Calculated properties

(410)-oriented orthorhombic YPd4Si2 surface (Pnma)
functional: r²SCAN
E_vac − EF: 4.24 eV

(40-1)-oriented monoclinic Pd7In5 surface (C2/m)
functional: r²SCAN
E_vac − EF: 4.50 eV

(121)-oriented orthorhombic HfWRe surface (Imma)
functional: r²SCAN
E_vac − EF: 4.32 eV

(100)-oriented perovskite-type CeRh3B surface
functional: r²SCAN+rVV10
E_vac − EF: 3.33 eV

(100)-oriented cubic Ti3V3C surface (Fd-3m)
functional: r²SCAN
E_vac − EF: 3.47 eV

(001)-oriented tetragonal CeCo2Si2 surface (I4/mmm)
functional: r²SCAN
E_vac − EF: 2.34 eV

(0001)-oriented hexagonal CaMg2Pt3 surface (P6/mmm)
functional: r²SCAN
E_vac − EF: 3.43 eV

Cu2PdTe6 (P21/c), (101) surface
functional: r²SCAN+rVV10
E_vac − EF: 4.82 eV

(10-12)-oriented hexagonal Mn10Ge3Si3 surface (P-62m)
functional: r²SCAN
E_vac − EF: 4.35 eV

PmAlSi (I41md), (110) surface
functional: r²SCAN
E_vac − EF: 3.88 eV

(310)-oriented tetragonal MgZr2Be2 surface (P4/mbm)
functional: r²SCAN
E_vac − EF: 3.93 eV

(221)-oriented delta-NiIn surface, non-spin-polarized
functional: r²SCAN
E_vac − EF: 4.45 eV

(001)-oriented orthorhombic Tm2Ir2Cu surface (Immm)
functional: r²SCAN
E_vac − EF: 2.53 eV

(10-11)-oriented rhombohedral La3Ir2 surface (R-3)
functional: r²SCAN
E_vac − EF: 2.78 eV

(211)-oriented orthorhombic Ni3Si4 surface (Pnma), non-spin-polarized
functional: r²SCAN
E_vac − EF: 4.84 eV

(20-1)-oriented monoclinic Nd2Nb3Si4 surface (P21/c)
functional: r²SCAN
E_vac − EF: 3.61 eV

(113)-oriented tetragonal HfCuSi2 surface (P4/nmm)
functional: r²SCAN
E_vac − EF: 4.14 eV

Nb5B6 (Cmmm), (131) surface
functional: r²SCAN
E_vac − EF: 4.23 eV

Hf3Sn (P42/n), (001) surface
functional: r²SCAN+rVV10
E_vac − EF: 4.28 eV

(11-2)-oriented monoclinic LaZr5N4 surface (C2/m)
functional: r²SCAN
E_vac − EF: 2.81 eV

Ni8Si2P (C2/m), (112) surface, no spin
functional: r²SCAN
E_vac − EF: 4.93 eV

Ni2AuAl (P4/mmm), (221) surface, no spin
functional: r²SCAN
E_vac − EF: 4.67 eV

(221)-oriented Heusler ScCu2Al surface
functional: r²SCAN
E_vac − EF: 3.53 eV

Y2Zn5Si (Cmcm), (100) surface
functional: r²SCAN+rVV10
E_vac − EF: 4.29 eV

(10-10)-oriented hexagonal ZrMn2 surface (P63/mmc)
functional: r²SCAN
E_vac − EF: 3.76 eV

(013)-oriented orthorhombic MoMn2B4 surface (Immm)
functional: r²SCAN
E_vac − EF: 3.96 eV

rock-salt HfN (Fm-3m), (210) surface
functional: r²SCAN+rVV10
E_vac − EF: 2.94 eV
lab value: HfN (Fm-3m): work function 3.7 eV

SmMg2Pt (Cmcm), (001) surface
functional: r²SCAN
E_vac − EF: 3.22 eV

Hf2Ti3N4 (P-3m1), (10-12) surface
functional: r²SCAN+rVV10
E_vac − EF: 2.95 eV

(332)-oriented tetragonal Zr4PtGa surface (I422)
functional: r²SCAN
E_vac − EF: 3.94 eV

(001)-oriented tetragonal Pt5SiSb surface (P4/mmm)
functional: r²SCAN
E_vac − EF: 4.63 eV

(010)-oriented orthorhombic Ti3MoIr surface (Cmcm)
functional: r²SCAN
E_vac − EF: 3.60 eV